DFT results

We ran r2SCAN on an Al dopant on a Zn site in Ba₄AgZn in P4/mmm, no. 123 (substituted fraction x = 1/4) and found that its lattice parameter a is 4.158 Å, its unit-cell edge length c is 15.30 Å, its average bond length at the dopant site (8 nearest neighbors) is 3.505 Å and its volume change per atom is 0.964 %.
When a Pb dopant on an As site in Sc₅Co₂As in Fmmm, no. 69 (substituted fraction x = 1/4) is calculated with r2SCAN, the lattice parameter a is 9.460 Å, the cell parameter along the b axis is 9.440 Å, the unit-cell edge length c is 13.66 Å, the average bond length at the dopant site (8 nearest neighbors) is 3.040 Å and the volume change per atom is 2.916 %.